Calculated properties

At the r2SCAN level, hexagonal AlN in P6$_{3}$mc, No. 186 (wurtzite, (11-22)[-1-123] shear, all other stress components relaxed) shows a distance between the Al-N neighbours that the load stretches most (at 17.5% shear strain) of 1.946 Å, a distance between the Al-N neighbours that the load stretches most (at 21% shear strain) of 1.953 Å, a distance between the Al-N neighbours that the load stretches most (at 24.5% shear strain) of 1.956 Å, a distance between the Al-N neighbours that the load stretches most (at 26.2% shear strain) of 1.957 Å and a distance between the Al-N neighbours that the load stretches most (at 28% shear strain) of 1.956 Å.